Compound & Space group & System & Functional & Remark & Result \\
\hline
N3SO2F & Cc & at 0.5 GPa & r²SCAN+D3(BJ) & without LO-TO splitting & highest Γ-point phonon frequency 2280 cm^-1 \\
strontium palladium fluoride (SrPdF$_{6}$) & No. 148 & - & hybrid DFT (HSE06) & - & calculated minimum vertical band gap 4.569 eV \\
ZrAuZn2 & F-43m & - & DFT (PBEsol) & - & formation energy per atom -0.37 eV per atom \\
TiW6Ga & Amm2 & - & HSE03+SOC & doubtful: the average over energy may be far from the value at the Fermi level itself, and can even change the other way & density of states within about 0.2 eV of the Fermi energy 0.398 states/eV per atom \\
Au$_{2}$SrBa$_{3}$O$_{4}$Br$_{2}$ & No. 8 & - & DD-r²SCANH+SOC & - & calculated E$_{g}$ 4.46 eV \\
La3YO & Pm-3m & at 1.5 GPa & DFT (PBEsol) & - & frequency of the lowest Γ-point optical mode (negative values denote imaginary frequencies) 90.59 cm^-1 \\
RhNiAl$_{2}$ intermetallic & No. 225 & - & DFT (PBEsol) & - & volume per atom 12.6 Å³/atom \\
silver zinc gallium sulfide (AgZn$_{2}$GaS$_{4}$) & No. 121 & - & hybrid DFT (HSE06) & - & formation energy per atom -0.78 eV per atom \\